Q: What does G0W0@r2SCAN, before the exciton give for O8SSb2Te [P-1]?
A: The calculated G0W0 band gap without excitonic effects is 5.55 eV.